DFT results

Cu3Ge (space group Pmmn), shear displacement by [010] across the (201) plane, sheared between atomic layers spaced 1.47 Å, unit-cell edges in the order b < c < a by r2SCAN (remark: not checked against measurements) -> unstable stacking-fault energy, relaxed only along the normal 1174 mJ/m², normalized displacement at the GSFE curve maximum, with atoms relaxed only normal to the fault plane 0.5, ideal shear strength (atoms relaxed only normal to the slip plane) 10.32 GPa